DFT results

Q: What does GGA-PBEsol give for tetragonal FeAgO₄ (I4̄) (on the lattice of RuAgO4)?
A: The computed band gap is 0.00 eV.

Q: What does SCAN give for orthorhombic ordered Mg₀.₇₅Hg₀.₂₅S (Cmmm) (remark: doubtful)?
A: The direction-averaged hole mass m_h (harmonic mean) is 0.486 m_e.

Task: estimate the HSE result for tetragonal In₃Ir₂Ag (P4/mmm) (remark: without LO-TO splitting).
Answer: highest optical phonon frequency at Γ 187 cm-1

Task: estimate the SCAN result for tetragonal cadmium(II) selenide (P4₂/mnm) (+2.4% shear strain between [110] and [001]).
Answer: computed band gap 1.05 eV
Experimentally, CdSe (phase not stated) has a band gap of 1.7 eV (n-type electrode).

Task: estimate the B3LYP result for tetragonal CuMn₂InTe₄ (I4̄2m).
Answer: frequency of the lowest Γ-point optical mode (negative values denote imaginary frequencies) 54.77 cm-1

Task: estimate the LDA (VWN) result for orthorhombic Nb₅Mo (Cmmm) (-3.6% uniaxial strain along [010]).
Answer: electronic density of states near the Fermi level (within about 0.2 eV) 1.199 states/eV per atom

Task: estimate the r²SCAN result for W3Ta8Mo (Immm).
Answer: average distance between Ta and its 8 nearest neighbours 2.818 Å

Task: estimate the r²SCAN result for orthorhombic ordered PbS₀.₂₅Se₀.₅Te₀.₂₅ (Cmmm).
Answer: formation energy -0.63 eV/atom